Simulation summary

compound, case, method, remark, result
"cyclo[CH(SiH3)CHCHCHCH](ads) → cyclo[CH(SiH2)CHCHCHCH](ads) + H(ads) on the Ni-terminated (100) surface of δ-Ni2Si, indexed with b < a < c", -, optB88-vdW//rev-vdW-DF2, the same calculation in rev-vdW-DF2 missed its lab check; it probably has a faster way to split, energy barrier for the surface reaction from the adsorbed initial state 0.03 eV; transition-state energy relative to the gas-phase reactant -2.83 eV
the reaction Si(CH3)2(OCH(CH2N(CH3)2)(CH3))* → Si(CH3)(OCH(CH2N(CH3)2)(CH3))* + CH3* on Cu(111), -, optB88-vdW//rev-vdW-DF2, the same calculation in rev-vdW-DF2 missed its lab check, energy barrier for the surface reaction from the adsorbed initial state 1.17 eV
AlH(N(CH3)2)* dissociation to Al(N(CH3)2)* and H* on the W(110) surface, -, rev-vdW-DF2, this method missed its lab check, energy barrier for the surface reaction from the adsorbed initial state 0.09 eV
dissociation of adsorbed SiH2SiH2 into 2 adsorbed SiH2 on the Si-terminated TaSi2(10-12) surface, -, RPBE//rev-vdW-DF2, an adsorbate has partly split, energy barrier for the surface reaction from the adsorbed initial state 0.31 eV
decomposition step of surface-bound cyclic C(CH2CH3)CH2CH2CH2CHCH to cyclic C(CH2CH3)CH2CH2CHCHCH plus adsorbed H on Mo(110), -, optB88-vdW//rev-vdW-DF2, the same calculation in rev-vdW-DF2 missed its lab check, energy barrier for the surface reaction from the adsorbed initial state 0.28 eV
the reaction NH2NH* → NHNH* + H* on Mo/N-terminated β-Mo2N(001), -, RPBE//rev-vdW-DF2, -, energy barrier for the surface reaction from the adsorbed initial state 0.88 eV
"loss of one H atom from adsorbed Ir(CH2CHCH2)2 to the Ir(211) surface, leaving Ir(CH2CHCH2)(CH2CHCH)* and H*", -, optB88-vdW//rev-vdW-DF2, the same calculation in rev-vdW-DF2 missed its lab check, energy barrier for the surface reaction from the adsorbed initial state 0.48 eV
"loss of one H atom from adsorbed CH4 to the Rh(111) surface, leaving CH3* and H*", -, RPBE//rev-vdW-DF2, "the reactant is unbound in this method, so this means little", energy barrier for the surface reaction from the adsorbed initial state 0.92 eV
the reaction Ru(PF2)(PF3)2* → Ru(PF2)(PF3)* + PF3* on Ru(0001), -, optB88-vdW//rev-vdW-DF2, the same calculation in rev-vdW-DF2 missed its lab check; an earlier saddle may be higher, energy barrier for the surface reaction from the adsorbed initial state 0.39 eV
the reaction OH* → H* + O* on Ni/Si-terminated NiSi(111), -, RPBE//rev-vdW-DF2, -, energy barrier for the surface reaction from the adsorbed initial state 1.12 eV
splitting of chemisorbed SiFI3 into adsorbed SiFI2 and an iodine adatom on Si-terminated MoSi2(112) with the tetragonal structure, -, optB88-vdW//rev-vdW-DF2, the same calculation in rev-vdW-DF2 missed its lab check; an adsorbate has partly split, energy barrier for the surface reaction from the adsorbed initial state 0.03 eV
the reaction H2O* → OH* + H* on Al-terminated γ-TiAl(110), -, rev-vdW-DF2, this method missed its lab check, energy barrier for the surface reaction from the adsorbed initial state 0.34 eV; transition-state energy relative to the gas-phase reactant -0.21 eV
formation of 2 CCC* from open-chain C6* on Al3Ta(110) with Al termination, chain-C6: a chain of bare carbon atoms, optB88-vdW//rev-vdW-DF2, the same calculation in rev-vdW-DF2 missed its lab check, energy barrier for the surface reaction from the adsorbed initial state 1.03 eV
H elimination from cyclo[C(CH2CH3)CH2CH2CH2CH2]* to give cyclo[C(CH2CH3)CH2CH2CH2CH]* + H* on the Si-terminated (011) face of IrSi (b < a < c), -, optB88-vdW//rev-vdW-DF2, the same calculation in rev-vdW-DF2 missed its lab check, energy barrier for the surface reaction from the adsorbed initial state 1.03 eV
reaction Cu(P(CH3)3)(acac)* → Cu(P(CH3)3)* + acac* on Al-terminated θ-CuAl2(001), acac: acetylacetonate, optB88-vdW//rev-vdW-DF2, "the same calculation in rev-vdW-DF2 missed its lab check; a bond is so stretched that an adsorbate may be little more than its pieces; the barrier may be too low, as DFT didn't follow the whole path", energy barrier for the surface reaction from the adsorbed initial state 0.19 eV
reaction NbH2Cp2* → NbH2(Cp)* + (Cp)* on Si-terminated NbSi2(10-12), -, rev-vdW-DF2, this method missed its lab check; a much lower path may exist; the saddle is mainly another motion than the bond's breaking, energy barrier for the surface reaction from the adsorbed initial state 1.91 eV
Ta(NH3)Cl4* → Ta(NH3)Cl3* + Cl* on the N-terminated ε-TaN(10-11) surface, -, RPBE//rev-vdW-DF2, the saddle is mainly another motion than the bond's breaking, energy barrier for the surface reaction from the adsorbed initial state 0.23 eV
dissociation of adsorbed HCO into adsorbed CH and an adsorbed O atom on Si-terminated PtSi(011) (axes b < a < c), -, optB88-vdW//rev-vdW-DF2, the same calculation in rev-vdW-DF2 missed its lab check, energy barrier for the surface reaction from the adsorbed initial state 1.20 eV
the reaction BCl3* → BCl2* + Cl* on Ni(111), -, rev-vdW-DF2, this method missed its lab check, energy barrier for the surface reaction from the adsorbed initial state 0.07 eV; transition-state energy relative to the gas-phase reactant -1.08 eV
reaction Ti(N(CH3)2)2(Cp)* → Ti(N(CH3)2)(Cp)* + N(CH3)2* on Si-terminated C49-TiSi2(021) (axes a < c < b), -, optB88-vdW//rev-vdW-DF2, the same calculation in rev-vdW-DF2 missed its lab check; the saddle has no imaginary mode on a rigid slab, energy barrier for the surface reaction from the adsorbed initial state 0.13 eV
surface reaction cyclo[C(CH2CH3)(SiI)CHCHCHCH](ads) → EtCp(ads) + SiI(ads) on Ru/Si-terminated RuSi(110) (CsCl structure), -, optB88-vdW//rev-vdW-DF2, the same calculation in rev-vdW-DF2 missed its lab check, energy barrier for the surface reaction from the adsorbed initial state 0.59 eV
the reaction CNH* → CN* + H* on Co/Si-terminated CoSi(100), -, RPBE//rev-vdW-DF2, -, energy barrier for the surface reaction from the adsorbed initial state 1.22 eV
AlH(acac)* decomposition to AlH* and acac* over Al/Sc-terminated Al3Sc(111), acac: acetylacetonate, r2SCAN+rVV10//rev-vdW-DF2, the same calculation in rev-vdW-DF2 missed its lab check; DFT didn't follow the whole path, energy barrier for the surface reaction from the adsorbed initial state 0.83 eV
the reaction CH3C(CH2)C(CH2)CH2* → CH3C(CH)C(CH2)CH2* + H* on Al-terminated RuAl(100), -, RPBE//rev-vdW-DF2, -, energy barrier for the surface reaction from the adsorbed initial state 1.39 eV